Compound	Symmetry	Theory	Static relative permittivity
BiMg4N6Nb	Cm	DFT (r2SCAN)	10.6